Calculated properties

compound & system & theory & remark & result \\
\hline
the reaction CCCHCHCC* → CCHCHCC* + C* on Mo(321) & - & r2SCAN+rVV10//rev-vdW-DF2 & the same calculation in rev-vdW-DF2 missed its lab check & intrinsic activation energy of the surface step, from the adsorbed reactant 1.04 eV \\
CHCHCHCHC(a) → CCHCHCHC(a) + H(a) on the Ir(211) facet & - & r2SCAN+rVV10//rev-vdW-DF2 & the same calculation in rev-vdW-DF2 missed its lab check & intrinsic activation energy of the surface step, from the adsorbed reactant 0.32 eV \\
CH$_{3}$C(O)$_{2}$CHC(CH$_{3}$)O(a) → CH$_{3}$C(CH)O(a) + CH$_{3}$C(O)O(a) on the ruthenium (0001) surface & - & r2SCAN+rVV10//rev-vdW-DF2 & the same calculation in rev-vdW-DF2 missed its lab check & intrinsic activation energy of the surface step, from the adsorbed reactant 0.44 eV \\
BHF(a) → BH(a) + F(a) on the Rh(211) facet & - & RPBE//rev-vdW-DF2 & a lower path, on which other bonds change too, may exist & intrinsic activation energy of the surface step, from the adsorbed reactant 1.01 eV \\
elementary step Ta(NH)Br$_{5}$(ad) → TaBr$_{5}$(ad) + NH(ad) on ε-TaN(10$\bar{1}$1) terminated by N atoms & - & r2SCAN+rVV10//rev-vdW-DF2 & the same calculation in rev-vdW-DF2 missed its lab check; only an estimate, as no saddle converged; a reactant or product has no intact minimum; further bonds break past the saddle & intrinsic activation energy of the surface step, from the adsorbed reactant 0.64 eV \\
BCl$_{3}$(a) → BCl$_{2}$(a) + Cl(a) on the Cu(111) facet & - & optB88-vdW//rev-vdW-DF2 & the same calculation in rev-vdW-DF2 missed its lab check & intrinsic activation energy of the surface step, from the adsorbed reactant 0.18 eV; transition-state energy referenced to the vapor-phase reactant -0.22 eV \\
the reaction Ti(CH3)* → Ti(CH2)* + H* on Si-terminated C54-TiSi2(111) & - & rev-vdW-DF2 & this method missed its lab check; the barrier may be too low, as DFT didn't follow the whole path & intrinsic activation energy of the surface step, from the adsorbed reactant 1.19 eV \\
the reaction CCHCHC* → CHCHC* + C* on Mo/Si-terminated tetragonal MoSi2(110) & - & rev-vdW-DF2 & this method missed its lab check; the surface itself rearranges; a much lower path may exist & intrinsic activation energy of the surface step, from the adsorbed reactant 2.00 eV \\
reaction Ir(Cp)* → Ir(cyclo[CCHCHCHCH])* + H* on Al/Ir-terminated IrAl(110) & - & RPBE//rev-vdW-DF2 & - & intrinsic activation energy of the surface step, from the adsorbed reactant 1.35 eV \\
the reaction Co(iPr-amd)* → Co* + iPr-amd* on Si-terminated CoSi2(111) & iPr-amd: N,N'-diisopropylacetamidinate & r2SCAN+rVV10//rev-vdW-DF2 & the same calculation in rev-vdW-DF2 missed its lab check; the saddle has no imaginary mode on a rigid slab & intrinsic activation energy of the surface step, from the adsorbed reactant 0.71 eV \\